Sn₄Ag₃ (space group C2/m), (001) facet, 16.6 Å thick
functional: HSE12s
remark: doubtful: it includes the strain energy of another functional's geometry
E_surf: 0.59 J/m²

Na₃BrI₂ (space group I4/mmm), (110) facet, 15.7 Å thick
functional: PET-OMAD-S (machine-learned potential)
E_surf: 0.10 J/m²

SnRuCe (space group C2/m), (010) facet, 7.1 Å thick
functional: HSE06
remark: doubtful: it includes the strain energy of another functional's geometry
E_surf: 1.22 J/m²

In₂PdLa₃Mg₃ (space group P6̄2m), (101̄0) facet, 19.8 Å thick
functional: MACE-MPA-0 (machine-learned potential)
E_surf: 0.78 J/m²

LaSe₂ (space group Immm), (100) facet, 8.6 Å thick
functional: LDA
remark: doubtful: it includes the strain energy of another functional's geometry
E_surf: 0.75 J/m²

Cu₂CaAs₂ (space group P4/nmm), (100) facet, 8.2 Å thick
functional: WC
remark: doubtful: it includes the strain energy of another functional's geometry
E_surf: 1.00 J/m²

AgYSe₂ (space group P3̄m1), (112̄0) facet, 16.1 Å thick
functional: mBEEF
remark: doubtful: it includes the strain energy of another functional's geometry
E_surf: 0.49 J/m²

Ni₃PdB₂ (space group Fmm2), (110) facet, 3.7 Å thick
functional: SCAN+rVV10
remark: doubtful: it includes the strain energy of another functional's geometry
E_surf: 2.22 J/m²